Relaxed structures from a DFT study of a Si vacancy near the interface of SiO2 on 4H-SiC(1-100)

They can include metastable forms and reference structures, such as a clean host or a free molecule. Learned potentials proposed many of the starting structures, and made any amorphous part.

A periodic cell (C80H4O69Si111, charge +2), relaxed in r2SCAN:
264
Lattice="12.3112 0 0 0 10.0772 0 -0.1149 0.7693 25.09" pbc="T T T"
C 4.592 7.201 0.145
Si 7.611 5.173 0.175
Si 4.517 5.288 0.169
C 7.748 7.078 0.194
C 1.474 7.189 0.23
H 3.009 10.039 0.172
Si 10.736 5.149 0.337
Si 1.466 5.299 0.302
C 10.728 7.041 0.362
Si 6.148 7.781 1.038
Si 6.081 2.701 1.129
Si 3.011 2.79 1.117
C 9.14 4.548 1.123
C 6.063 4.585 1.05
Si 3.038 7.77 1.114
Si 9.17 2.704 1.217
Si 12.279 2.658 1.15
C 12.285 4.543 1.169
C 3.019 4.684 1.181
Si 9.199 7.766 1.184
Si 12.265 7.767 1.171
C 3.022 9.638 1.196
C 12.216 9.645 1.189
C 6.151 9.664 1.155
C 9.177 9.66 1.174
Si 1.476 0.202 2.034
Si 4.574 0.211 2.007
C 1.51 2.094 2.03
C 4.536 2.108 2.001
Si 7.649 0.197 2.077
Si 10.706 0.192 2.087
C 7.619 2.093 2.064
C 10.727 2.087 2.072
C 6.13 7.124 2.848
Si 6.093 5.224 2.861
Si 9.165 5.218 2.902
Si 12.264 5.207 2.936
Si 3.024 5.258 2.935
C 3.029 7.146 2.912
C 9.191 7.114 2.944
C 12.263 7.108 2.941
Si 1.491 2.713 3.806
Si 4.549 2.715 3.783
Si 7.634 2.711 3.816
Si 10.724 2.709 3.826
C 1.49 4.602 3.839
C 4.565 4.605 3.797
C 7.628 4.599 3.797
C 10.709 4.596 3.816
Si 7.647 7.742 3.793
Si 10.726 7.737 3.828
Si 1.488 7.754 3.813
Si 4.579 7.759 3.76
C 1.47 9.641 3.827
C 4.57 9.647 3.798
C 7.65 9.629 3.844
C 10.715 9.625 3.857
Si 3.019 0.191 4.683
Si 6.101 0.193 4.684
Si 9.184 0.186 4.725
Si 12.251 0.191 4.726
C 3.021 2.086 4.695
C 6.092 2.084 4.682
C 9.182 2.083 4.72
C 12.261 2.088 4.716
Si 1.479 5.232 5.604
Si 4.561 5.229 5.56
Si 7.639 5.228 5.568
Si 10.718 5.227 5.586
C 1.478 7.126 5.611
C 4.565 7.126 5.556
C 7.647 7.121 5.587
C 10.72 7.118 5.621
Si 6.096 2.702 6.437
C 6.097 4.589 6.449
Si 6.097 7.751 6.428
Si 3.014 2.709 6.455
Si 9.188 2.707 6.482
Si 12.255 2.711 6.48
C 3.027 4.599 6.488
C 9.184 4.598 6.484
C 12.245 4.602 6.506
Si 3.027 7.747 6.461
Si 9.182 7.747 6.481
Si 12.251 7.749 6.506
C 3.009 9.634 6.474
C 6.1 9.635 6.468
C 9.189 9.631 6.516
C 12.238 9.635 6.53
C 4.56 2.079 7.316
C 7.639 2.074 7.349
Si 4.551 10.264 7.323
Si 7.641 10.257 7.346
C 1.472 2.084 7.367
C 10.728 2.093 7.408
Si 1.474 10.268 7.377
Si 10.705 10.277 7.429
Si 6.084 5.22 8.195
C 6.1 7.114 8.205
Si 3.026 5.224 8.262
Si 9.2 5.222 8.251
Si 12.243 5.234 8.28
C 3.03 7.119 8.26
C 9.18 7.117 8.31
C 12.237 7.132 8.314
Si 7.613 7.739 9.047
Si 1.471 2.701 9.128
Si 4.562 2.705 9.056
Si 7.633 2.707 9.094
C 7.63 4.604 9.073
Si 4.584 7.735 9.109
C 4.55 9.614 9.095
C 7.63 9.599 9.146
Si 10.738 2.718 9.18
C 1.47 4.592 9.156
C 4.585 4.595 9.151
C 10.712 4.611 9.225
Si 1.494 7.748 9.151
Si 10.703 7.776 9.21
C 1.464 9.634 9.179
C 10.682 9.655 9.28
C 3.035 2.048 9.921
C 6.084 2.066 9.935
Si 6.071 10.261 9.934
C 9.169 2.11 10.011
Si 3.037 10.231 10.002
C -0.034 2.105 10.134
Si 9.09 10.307 10.133
Si 12.26 10.286 10.111
O 7.42 7.004 10.701
Si 7.608 5.181 10.794
Si 1.494 5.226 10.92
C 1.56 7.121 10.932
C 4.678 7.109 10.91
Si 4.627 5.214 10.952
Si 10.74 5.249 11.025
C 10.789 7.155 11.016
Si 3.049 2.692 11.619
Si 6.058 2.687 11.676
C 3.041 4.579 11.748
C 6.17 9.638 11.682
Si 9.195 2.731 11.755
C 6.202 4.572 11.828
C 9.103 4.647 11.78
Si 3.14 7.689 11.781
Si 0.074 7.752 11.847
Si 6.183 7.789 11.759
C 3.111 9.562 11.794
Si 0.011 2.761 11.938
C 0.015 9.623 11.927
C -0.042 4.646 11.956
C 9.902 7.545 12.07
Si 7.732 10.376 12.405
C 4.541 2.077 12.589
C 7.61 2.15 12.562
Si 4.643 10.263 12.643
C 1.634 2.041 12.681
C 10.708 2.089 12.743
Si 1.649 10.22 12.727
Si 11.068 10.378 13.028
C 9.329 7.687 13.148
O 8.673 4.972 13.153
O 3.325 6.911 13.227
O 0.044 7.102 13.34
O 6.654 7.45 13.29
Si 7.133 4.442 13.509
Si 3.02 5.321 13.461
Si 0.119 5.498 13.655
H 10.583 2.508 13.755
O 7.307 2.816 13.834
O 7.912 9.752 13.901
O 2.161 2.5 13.975
H 4.729 9.783 14.039
Si 3.808 2.759 14.153
O 1.601 5.213 14.209
Si 7.896 8.136 14.179
O 1.782 9.685 14.238
O 4.037 4.386 14.314
O 11.019 9.932 14.546
O 6.546 5.125 14.795
O 11.41 5.09 14.829
O 4.282 2.08 15.507
O 2.949 7.747 15.729
Si 1.895 8.984 15.701
O 7.794 7.911 15.769
O 0.378 8.492 16.042
Si 11.34 9.382 16.082
O 11.15 3.046 16.438
Si 11.436 4.647 16.399
Si 6.19 5.144 16.376
O 5.211 6.422 16.549
O 10.061 8.617 16.632
O 2.414 10.116 16.738
Si 4.093 7.526 16.884
O 11.629 0.56 17.01
Si 4.296 2.829 16.957
O 5.587 3.777 16.985
O 7.628 5.192 17.038
O 3.055 3.846 17.13
O 0.572 4.905 17.101
O 10.273 5.42 17.186
Si 8.557 8.35 17.196
O 4.73 9.02 17.157
Si 11.79 2.044 17.549
O 1.033 2.414 17.773
Si 3.687 10.147 17.765
Si 1.628 3.922 17.869
O 7.823 9.633 17.902
O 4.291 1.562 17.964
Si 8.869 5.498 17.988
O 3.269 7.112 18.216
O 8.648 7.11 18.262
O 11.065 2.245 18.96
O 8.855 4.363 19.15
O 3.215 9.596 19.209
O 1.848 4.355 19.399
Si 8.031 10.199 19.464
Si 3.337 8.01 19.574
O 9.605 9.79 19.587
O 7.899 1.779 19.756
O 4.816 7.752 20.151
Si 8.547 3.242 20.322
O 11.691 8.169 20.33
O 7.013 9.303 20.412
O 2.074 7.61 20.463
Si 11.284 2.192 20.57
Si 10.672 9.385 20.733
Si 1.215 4.353 20.889
O 11.529 0.657 21.037
O 9.89 2.798 21.118
O 0.21 3.098 21.055
O 0.383 5.743 21.057
Si 0.598 7.35 21.064
Si 6.115 8.07 21.055
O 6.94 6.682 21.232
O 7.765 4.176 21.433
O 2.453 4.155 21.944
O 9.663 8.982 21.924
Si 7.794 5.645 22.156
O 9.235 6.426 22.351
O 5.498 8.373 22.515
O 0.597 7.907 22.567
Si 9.366 7.899 23.054
O 2.922 8.96 23.101
Si 2.741 4.511 23.49
Si 1.391 8.799 23.633
Si 4.462 8.938 23.596
O 7.297 5.47 23.706
O 0.758 10.314 23.684
O 4.937 10.507 23.74
O 4.09 5.423 23.756
O 7.626 0.905 23.853
O 10.477 0.875 23.882
O 1.449 5.422 23.899
O 7.99 8.252 23.896
H 10.679 5.492 24.021
O 10.64 8.138 24.037
Si 6.15 1.128 24.543
Si 11.966 1.044 24.554
Si 9.052 1.212 24.588
O 2.847 3.263 24.567
O 5.943 2.737 24.743
O -0.111 2.663 24.765
O 9.064 2.833 24.809

A periodic cell (C80H4O69Si111, charge +1, net moment 1 μB), relaxed in r2SCAN:
264
Lattice="12.3112 0 0 0 10.0772 0 -0.1149 0.7693 25.09" pbc="T T T"
C 4.617 7.194 0.144
Si 7.627 5.162 0.177
Si 4.534 5.278 0.167
C 7.763 7.068 0.204
C 1.5 7.187 0.237
H 3.048 10.038 0.178
Si 10.755 5.147 0.345
Si 1.487 5.297 0.314
C 10.745 7.04 0.361
Si 6.102 2.697 1.143
Si 3.034 2.788 1.128
C 9.158 4.545 1.13
C 6.081 4.58 1.056
Si 3.069 7.768 1.121
Si 6.169 7.775 1.053
Si 9.19 2.702 1.229
Si 12.3 2.657 1.16
C -0.006 4.543 1.178
C 3.043 4.681 1.189
Si 9.217 7.761 1.193
Si 12.286 7.766 1.172
C 3.052 9.637 1.201
C 12.24 9.644 1.193
C 6.174 9.659 1.165
C 9.197 9.657 1.182
Si 1.505 0.201 2.038
Si 4.601 0.209 2.025
C 1.533 2.093 2.037
C 4.559 2.108 2.016
Si 7.671 0.195 2.092
Si 10.728 0.191 2.094
C 7.64 2.092 2.079
C 10.748 2.087 2.08
Si 6.117 5.224 2.877
Si 9.184 5.219 2.914
Si 12.287 5.208 2.946
Si 3.055 5.258 2.948
C 3.068 7.147 2.919
C 6.157 7.124 2.862
C 12.29 7.11 2.941
C 9.212 7.115 2.952
Si 1.518 2.714 3.817
Si 4.578 2.719 3.805
Si 7.656 2.715 3.836
Si 10.745 2.711 3.838
C 1.517 4.603 3.843
C 4.594 4.611 3.817
C 7.651 4.604 3.813
C 10.731 4.599 3.823
Si 7.672 7.745 3.817
Si 10.751 7.74 3.832
Si 1.523 7.755 3.811
Si 4.616 7.762 3.789
C 1.505 9.643 3.824
C 4.603 9.65 3.813
C 7.674 9.632 3.856
C 10.738 9.628 3.859
Si 3.052 0.194 4.696
Si 6.13 0.198 4.715
Si 9.207 0.191 4.739
Si 12.283 0.193 4.719
C 3.048 2.09 4.707
C 6.119 2.093 4.709
C 9.204 2.089 4.734
C 12.284 2.089 4.718
Si 1.513 5.233 5.61
Si 4.599 5.24 5.592
Si 7.663 5.236 5.594
Si 10.738 5.232 5.597
C 1.525 7.128 5.597
C 4.616 7.137 5.592
C 7.679 7.129 5.611
C 10.75 7.125 5.617
Si 3.045 2.716 6.473
Si 6.127 2.723 6.475
Si 9.208 2.716 6.505
Si 12.278 2.708 6.488
C 3.056 4.607 6.5
C 6.129 4.611 6.491
C 9.209 4.607 6.501
C 12.27 4.598 6.499
Si -0.013 7.752 6.472
Si 3.068 7.755 6.476
Si 6.152 7.762 6.501
Si 9.214 7.757 6.502
C 3.049 9.642 6.482
C 6.137 9.65 6.497
C 9.21 9.642 6.521
C 12.28 9.638 6.504
C 4.588 2.095 7.341
C 1.498 2.087 7.367
C 7.667 2.108 7.387
C 10.749 2.088 7.42
Si 1.508 10.271 7.371
Si 4.588 10.278 7.356
Si 7.67 10.288 7.388
Si 10.747 10.265 7.403
Si -0.037 5.222 8.268
Si 3.061 5.234 8.28
Si 6.132 5.248 8.262
Si 9.202 5.239 8.276
C -0.007 7.119 8.256
C 3.073 7.13 8.269
C 6.179 7.14 8.298
C 9.23 7.133 8.321
Si 1.487 2.701 9.132
Si 4.587 2.728 9.09
Si 10.787 7.748 9.096
Si 1.532 7.754 9.139
Si 4.627 7.757 9.145
C 4.588 9.639 9.125
Si 7.664 2.733 9.163
Si 10.745 2.699 9.205
C 1.49 4.594 9.152
C 4.606 4.616 9.181
C 7.668 4.644 9.156
C 10.725 4.612 9.22
Si 7.706 7.802 9.235
C 1.497 9.636 9.157
C 10.747 9.607 9.213
C 7.667 9.668 9.164
C 3.047 2.066 9.93
C 6.1 2.106 9.981
Si 3.053 10.248 10.01
Si 6.105 10.302 10.007
C -0.02 2.088 10.118
C 9.197 2.07 10.075
Si 9.187 10.228 10.104
Si -0.028 10.267 10.083
O 11.002 7.036 10.747
Si 1.489 5.228 10.914
Si 7.667 5.344 10.91
C 1.518 7.124 10.931
C 4.644 7.142 10.923
Si 10.743 5.228 10.996
Si 4.638 5.25 10.989
C 7.741 7.298 11.101
Si 3.018 2.718 11.629
Si 6.046 2.733 11.727
Si 9.21 2.728 11.829
C 3.022 4.608 11.76
C 9.143 4.676 11.835
Si 3.106 7.726 11.776
Si -0.007 7.752 11.761
Si 6.109 7.865 11.847
C 3.045 9.592 11.791
C 6.079 9.739 11.774
Si -0.046 2.717 11.934
C 6.205 4.607 11.86
C 12.248 4.634 11.911
C 9.103 9.546 11.9
C 12.236 9.582 11.868
C 8.546 8.126 12.216
C 4.492 2.142 12.62
C 7.593 2.196 12.64
C 1.583 2.048 12.659
C 10.701 2.02 12.732
Si 1.538 10.208 12.695
Si 4.547 10.327 12.671
Si 7.582 10.408 12.68
Si 10.684 10.188 12.811
O 8.673 5.106 13.179
O 3.266 6.963 13.226
O 11.977 7.053 13.184
Si 7.126 4.525 13.522
Si 2.949 5.38 13.459
O 6.26 7.514 13.472
Si -0.003 5.493 13.592
H 10.654 2.376 13.773
O 7.342 2.922 13.89
O 2.073 2.528 13.963
Si 7.654 8.163 14.082
H 4.579 9.859 14.07
Si 3.716 2.808 14.16
O 1.493 5.364 14.153
O 1.719 9.691 14.215
O 7.549 9.802 14.194
O 3.907 4.437 14.37
O 10.785 9.685 14.364
O 11.338 5.069 14.798
O 6.48 5.167 14.803
O 4.183 2.103 15.507
O 2.892 7.745 15.72
O 7.904 7.769 15.652
Si 1.821 8.973 15.667
O 0.301 8.455 15.937
Si 11.252 9.349 15.899
O 11.054 3.081 16.444
Si 11.373 4.665 16.375
Si 6.134 5.146 16.376
O 5.18 6.441 16.583
O 11.617 0.611 16.698
O 10.07 8.624 16.684
O 2.32 10.084 16.744
Si 4.039 7.535 16.87
Si 4.219 2.842 16.953
O 5.514 3.782 16.982
O 7.573 5.132 17.042
O 2.996 3.879 17.136
O 0.511 4.921 17.079
Si 8.544 8.305 17.111
O 4.663 9.034 17.148
O 10.224 5.457 17.159
Si 11.746 2.005 17.441
O 0.974 2.422 17.706
Si 1.558 3.93 17.846
O 7.798 9.589 17.836
Si 3.605 10.146 17.755
O 4.191 1.569 17.958
Si 8.82 5.486 17.959
O 3.217 7.114 18.204
O 8.575 7.092 18.221
O 11.055 2.067 18.89
O 8.844 4.341 19.119
O 3.167 9.586 19.212
O 1.784 4.349 19.384
Si 8.003 10.152 19.396
Si 3.295 7.998 19.566
O 9.569 9.734 19.569
O 7.878 1.742 19.705
O 4.771 7.726 20.152
Si 8.53 3.209 20.275
O 11.646 8.111 20.36
O 6.981 9.265 20.355
Si 11.27 2.118 20.499
O 2.037 7.581 20.459
Si 10.629 9.341 20.722
Si 1.178 4.317 20.883
O 9.886 2.753 21.039
O 0.183 3.045 20.991
Si 6.092 8.043 21.027
O 11.505 10.678 21.026
O 0.357 5.707 21.097
Si 0.573 7.316 21.084
O 6.915 6.651 21.224
O 7.777 4.149 21.414
O 9.622 8.976 21.927
O 2.413 4.118 21.951
Si 7.788 5.621 22.143
O 9.222 6.416 22.34
O 5.504 8.371 22.495
O 0.607 7.896 22.581
Si 9.349 7.886 23.056
O 2.94 8.956 23.103
Si 2.738 4.498 23.49
Si 1.41 8.792 23.637
Si 4.483 8.931 23.594
O 7.307 5.454 23.704
O 0.775 10.308 23.686
O 4.963 10.498 23.744
O 4.091 5.411 23.752
O 7.647 0.902 23.862
O 10.497 0.873 23.889
O 1.458 5.418 23.91
O 7.979 8.241 23.902
H 10.696 5.491 24.028
O 10.629 8.127 24.032
Si 11.987 1.042 24.561
Si 6.172 1.12 24.556
Si 9.072 1.209 24.599
O 2.86 3.257 24.576
O -0.091 2.662 24.771
O 5.962 2.73 24.756
O 9.082 2.83 24.82

A periodic cell (C80H4O69Si111, net moment 2 μB), relaxed in r2SCAN:
264
Lattice="12.3112 0 0 0 10.0772 0 -0.1149 0.7693 25.09" pbc="T T T"
C 4.593 7.203 0.143
Si 7.609 5.169 0.177
Si 4.516 5.289 0.177
C 7.746 7.075 0.194
C 1.477 7.193 0.231
H 3.008 10.042 0.178
Si 10.734 5.15 0.344
Si 1.465 5.302 0.312
C 10.728 7.043 0.36
Si 6.147 7.781 1.048
Si 6.079 2.701 1.138
Si 3.01 2.791 1.13
C 9.137 4.548 1.123
C 6.061 4.585 1.051
Si 3.04 7.773 1.126
Si 9.168 2.704 1.223
Si 12.278 2.659 1.158
C 12.284 4.545 1.172
C 3.018 4.687 1.186
Si 9.198 7.765 1.189
Si 12.265 7.768 1.176
C 3.021 9.64 1.201
C 12.216 9.646 1.191
C 6.149 9.665 1.159
C 9.175 9.66 1.176
Si 1.475 0.203 2.048
Si 4.572 0.212 2.022
C 1.508 2.096 2.035
C 4.534 2.111 2.007
Si 7.647 0.198 2.087
Si 10.705 0.194 2.095
C 7.616 2.094 2.066
C 10.726 2.089 2.071
C 6.125 7.126 2.849
Si 6.09 5.226 2.873
Si 9.16 5.22 2.911
Si 12.262 5.21 2.946
Si 3.023 5.26 2.95
C 3.03 7.149 2.918
C 9.187 7.117 2.941
C 12.265 7.11 2.937
Si 1.487 2.715 3.82
Si 4.548 2.718 3.8
Si 7.63 2.713 3.826
Si 10.72 2.711 3.834
C 1.487 4.606 3.843
C 4.563 4.61 3.805
C 7.623 4.602 3.797
C 10.707 4.599 3.813
Si 7.641 7.744 3.804
Si 10.727 7.74 3.831
Si 1.486 7.756 3.828
Si 4.578 7.762 3.784
C 1.467 9.644 3.831
C 4.566 9.649 3.803
C 7.646 9.632 3.844
C 10.712 9.629 3.854
Si 3.015 0.192 4.701
Si 6.097 0.194 4.702
Si 9.181 0.191 4.735
Si 12.245 0.193 4.741
C 3.017 2.089 4.701
C 6.089 2.088 4.688
C 9.178 2.087 4.716
C 12.256 2.09 4.717
Si 1.474 5.235 5.62
Si 4.56 5.235 5.584
Si 7.633 5.233 5.58
Si 10.711 5.233 5.593
C 1.476 7.13 5.616
C 4.567 7.132 5.577
C 7.639 7.125 5.58
C 10.721 7.123 5.602
Si 3.009 2.713 6.473
Si 6.096 2.711 6.456
Si 9.182 2.712 6.491
Si 12.245 2.714 6.493
C 3.021 4.604 6.495
C 6.093 4.598 6.46
C 9.179 4.601 6.474
C 12.237 4.606 6.504
Si 3.022 7.75 6.49
Si 6.108 7.752 6.471
Si 9.181 7.752 6.474
Si 12.241 7.752 6.517
C 3.002 9.639 6.481
C 6.095 9.639 6.469
C 9.182 9.639 6.505
C 12.229 9.64 6.531
C 4.555 2.084 7.32
C 7.636 2.084 7.347
Si 4.549 10.266 7.341
C 1.464 2.088 7.369
C 10.719 2.095 7.406
Si 1.463 10.27 7.394
Si 7.636 10.269 7.357
Si 10.69 10.277 7.448
Si 6.095 5.228 8.229
C 6.124 7.119 8.248
C 9.186 7.128 8.236
Si 3.019 5.23 8.284
Si 9.184 5.234 8.252
Si 12.227 5.238 8.291
C 3.021 7.125 8.283
C 12.225 7.134 8.31
Si 1.454 2.706 9.142
Si 4.559 2.711 9.071
Si 7.638 2.712 9.114
C 7.633 4.596 9.082
Si 4.595 7.736 9.136
Si 7.674 7.757 9.128
C 4.542 9.618 9.1
C 7.622 9.634 9.112
Si 10.722 2.72 9.193
C 1.457 4.598 9.158
C 4.578 4.598 9.158
C 10.697 4.612 9.214
Si 1.465 7.755 9.175
Si 10.665 7.766 9.198
C 1.445 9.641 9.18
C 10.66 9.653 9.276
C 3.024 2.055 9.92
C 6.077 2.067 9.934
Si 6.073 10.259 9.949
C 9.171 2.107 10.024
Si 3.023 10.234 10.008
C -0.046 2.109 10.133
Si 12.23 10.283 10.135
Si 9.05 10.294 10.165
Si 7.645 5.219 10.827
Si 1.454 5.249 10.926
C 4.682 7.116 10.923
C 7.816 7.139 10.929
Si 4.632 5.223 10.969
Si 10.683 5.263 11.024
C 1.451 7.143 10.959
C 10.53 7.17 11.004
Si 3.026 2.704 11.621
C 9.151 7.519 11.622
Si 6.053 2.678 11.68
C 3.015 4.597 11.742
C 6.133 9.669 11.707
Si 9.211 2.708 11.789
C 6.189 4.546 11.823
C 9.108 4.574 11.792
Si 3.099 7.706 11.773
Si 6.24 7.808 11.779
Si 12.161 7.783 11.847
C 3.083 9.574 11.789
C 12.242 4.663 11.933
C -0.032 9.641 11.938
Si -0.024 2.767 11.951
Si 7.754 10.372 12.358
C 4.516 2.094 12.593
C 7.606 2.136 12.565
Si 4.617 10.275 12.641
C 1.61 2.048 12.674
Si 1.589 10.215 12.704
C 10.725 2.124 12.763
O 9.157 7.599 13.019
Si 10.854 10.336 12.994
O 8.655 4.965 13.158
O 3.286 6.933 13.222
O 12.146 7.107 13.341
Si 2.974 5.345 13.446
O 6.547 7.506 13.39
Si 7.118 4.421 13.482
Si 0.049 5.513 13.619
H 10.62 2.569 13.764
O 7.295 2.803 13.844
O 7.98 9.71 13.844
O 2.131 2.509 13.979
H 4.683 9.809 14.043
Si 3.774 2.78 14.142
Si 7.925 8.096 14.052
O 1.542 5.285 14.181
O 1.809 9.687 14.222
O 3.964 4.412 14.338
O 11.084 9.948 14.57
O 11.391 5.048 14.827
O 6.495 5.103 14.764
O 4.267 2.114 15.506
O 3.027 7.761 15.713
O 7.997 7.847 15.654
Si 1.949 8.985 15.665
O 0.453 8.475 16.049
Si 11.415 9.381 16.053
Si 6.223 5.129 16.345
O 11.203 3.005 16.44
Si 11.469 4.609 16.382
O 5.288 6.433 16.595
O 10.178 8.593 16.691
O 2.473 10.116 16.713
O 7.694 5.137 16.949
Si 4.149 7.53 16.876
Si 4.322 2.839 16.954
O 5.615 3.782 17.003
O 0.605 4.883 17.086
Si 8.646 8.311 17.12
O 11.714 10.595 17.056
O 3.096 3.863 17.187
O 10.329 5.366 17.221
O 4.785 9.019 17.186
Si 11.844 2.011 17.55
O 1.079 2.404 17.807
O 7.876 9.584 17.845
Si 3.725 10.151 17.751
Si 1.652 3.92 17.881
Si 8.891 5.463 17.943
O 4.332 1.564 17.96
O 3.291 7.115 18.195
O 8.66 7.073 18.205
O 11.096 2.239 18.955
O 8.826 4.344 19.127
O 3.233 9.601 19.197
O 1.835 4.368 19.416
Si 8.039 10.165 19.403
Si 3.337 8.012 19.549
O 9.611 9.783 19.581
O 7.896 1.752 19.715
O 4.801 7.735 20.161
Si 8.534 3.221 20.292
O 11.687 8.165 20.337
O 2.065 7.614 20.433
O 7.013 9.277 20.358
Si 11.282 2.186 20.561
Si 10.668 9.383 20.731
Si 1.205 4.354 20.902
O 11.526 0.654 21.043
Si 6.112 8.063 21.04
O 9.876 2.781 21.093
O 0.193 3.103 21.074
O 0.381 5.748 21.078
Si 0.603 7.355 21.061
O 6.93 6.671 21.233
O 7.763 4.161 21.419
O 9.655 8.976 21.92
O 2.444 4.151 21.957
Si 7.792 5.631 22.149
O 9.229 6.42 22.338
O 5.508 8.393 22.501
O 0.614 7.919 22.562
Si 9.361 7.892 23.052
O 2.929 8.968 23.1
Si 2.736 4.514 23.502
Si 1.399 8.804 23.639
Si 4.47 8.94 23.596
O 7.301 5.462 23.703
O 0.76 10.318 23.686
O 4.941 10.511 23.74
O 4.086 5.425 23.759
O 7.626 0.906 23.858
O 10.478 0.875 23.886
O 1.446 5.428 23.905
O 7.986 8.244 23.89
H 10.678 5.495 24.026
O 10.638 8.13 24.031
Si 11.967 1.046 24.563
Si 6.151 1.128 24.555
Si 9.052 1.211 24.598
O 2.844 3.266 24.575
O 5.941 2.738 24.747
O -0.111 2.665 24.766
O 9.063 2.834 24.811
